Calculated properties

the reaction WOCl4* + Si* → WOCl3* + SiCl* on Si-terminated tetragonal WSi2(112)
functional: harmonic transition-state theory on r2SCAN+rVV10//rev-vdW-DF2
remark: the same calculation in rev-vdW-DF2 missed its lab check on barriers; the surface itself rearranges; the saddle has no imaginary mode on a rigid slab; the barrier may be far too high, as the path may not begin at the reactant's lowest pose
300 °C reverse rate constant per site at unit coverages, log10(k/s⁻¹): 1.3

SiF₃I* dissociation to SiF₃* + I* over the hexagonal MoSi₂(101̄1) surface with Si termination
functional: harmonic transition-state theory on RPBE//rev-vdW-DF2
remark: the surface itself rearranges
300 °C reverse rate constant per site at unit coverages, log10(k/s⁻¹): 1.8

bond scission of adsorbed SiH₃ that gives SiH₂* and H* on ruthenium (101̄1)
functional: harmonic transition-state theory on optB88-vdW//rev-vdW-DF2
remark: the same calculation in rev-vdW-DF2 missed its lab check on barriers
300 °C reverse rate constant per site at unit coverages, log10(k/s⁻¹): 10.8

reaction step from RhCl(PF₃)₂* and Al(CH₃)₂* to Al(CH₃)₂Cl* and Rh(PF₃)₂* on the Rh(211) facet
functional: harmonic transition-state theory on r2SCAN+rVV10//rev-vdW-DF2
remark: the same calculation in rev-vdW-DF2 missed its lab check on barriers; the barrier may be far too high, as the path may not begin at the reactant's lowest pose; only an estimate, as no saddle converged; the slab's lower magnetic state isn't used
300 °C reverse rate constant per site at unit coverages, log10(k/s⁻¹): 4.0

bond scission of adsorbed Mo(C₂H₅)Cl₄ that gives Mo(C₂H₄)Cl₄* and H* on molybdenum (110)
functional: harmonic transition-state theory on optB88-vdW//rev-vdW-DF2
remark: the same calculation in rev-vdW-DF2 missed its lab check on barriers; only an estimate, as no saddle converged; a reactant or product has no intact minimum
300 °C reverse rate constant per site at unit coverages, log10(k/s⁻¹): 3.0

the reaction CoCl2* + SiCl3* → CoCl* + SiCl4* on Co/Si-terminated CoSi(100)
functional: harmonic transition-state theory on optB88-vdW//rev-vdW-DF2
remark: the same calculation in rev-vdW-DF2 missed its lab check on barriers; a lower minimum than the products' lies just after the saddle
300 °C reverse rate constant per site at unit coverages, log10(k/s⁻¹): 13.1

MoNI₂(ad) → MoI₂(ad) + N(ad) on β-Mo₂N(001) (Mo/N-terminated)
functional: harmonic transition-state theory on r2SCAN+rVV10//rev-vdW-DF2
remark: the same calculation in rev-vdW-DF2 missed its lab check on barriers; the program warned about an electronic state; only an estimate, as no saddle converged
300 °C reverse rate constant per site at unit coverages, log10(k/s⁻¹): 2.7

the reaction Co(CO)4* → Co(CO)3* + CO* on Co(0001)
functional: harmonic transition-state theory on r2SCAN+rVV10//rev-vdW-DF2
remark: the same calculation in rev-vdW-DF2 missed its lab check on barriers; a ligand is bound by another atom than usual; it probably has a faster way to split; further bonds break past the saddle
300 °C reverse rate constant per site at unit coverages, log10(k/s⁻¹): 9.5

TiSi₂(131) surface step SiH₂I₂(ad) → SiH₂I(ad) + I(ad) (Strukturbericht C54, Si/Ti-terminated, cell edges a < b < c)
functional: harmonic transition-state theory on r2SCAN+rVV10//rev-vdW-DF2
remark: the same calculation in rev-vdW-DF2 missed its lab check on barriers; it probably has a faster way to split
300 °C reverse rate constant per site at unit coverages, log10(k/s⁻¹): 1.9
log10 of the reactive sticking coefficient at 300 °C: 0.0

dissociation of adsorbed CH₃CH(CH₃)NC(CH₂)NC(CH₃)CH₃ into adsorbed CH₃CH(CH₂)NC(CH₂)NC(CH₃)CH₃ and H on the Ni/Si-terminated NiSi(111) surface
functional: harmonic transition-state theory on RPBE//rev-vdW-DF2
remark: the surface itself rearranges
300 °C reverse rate constant per site at unit coverages, log10(k/s⁻¹): -10.7

reaction H₂O* + Cl* → HCl* + OH* on Al-terminated γ-TiAl(110)
functional: harmonic transition-state theory on r2SCAN+rVV10//rev-vdW-DF2
remark: the same calculation in rev-vdW-DF2 missed its lab check on barriers; the slab's lower magnetic state isn't used
300 °C reverse rate constant per site at unit coverages, log10(k/s⁻¹): 10.0

reaction Cu(P(CH3)3)(acac)* → Cu(P(CH3)3)* + acac* on Al-terminated θ-CuAl2(001), acac: acetylacetonate
functional: harmonic transition-state theory on optB88-vdW//rev-vdW-DF2
remark: the same calculation in rev-vdW-DF2 missed its lab check on barriers; the surface itself rearranges; the barrier may be too low, as DFT didn't follow the whole path
300 °C reverse rate constant per site at unit coverages, log10(k/s⁻¹): 5.6